formula, space group, system, method, result
CaCu2Sn2, P4/nmm, -, r2SCAN, net magnetization 0.00 μB/atom
8-manganese tetraphosphide, -, -, r2SCAN, incompressibility 143 GPa
monoclinic potassium chlorostannate, -, -, HSE06, computed E_g 4.24 eV
Gd2Pt2Cd, P4/mbm, (221) face, r2SCAN, surface energy 1.19 J/m^2
Zr2VAl3, R-3m, -, PBEsol, incompressibility 123 GPa
Cs2Ag2SnTe4, C222, -, r2SCAN+rVV10, incompressibility 17 GPa
Sc2Ti2O7, Fd-3m, -, r2SCAN+D4, formation energy -3.55 eV/atom
CsRbSe, P4/nmm, -, r2SCAN+rVV10, modulus of rigidity 6 GPa; elastic modulus (E) 17 GPa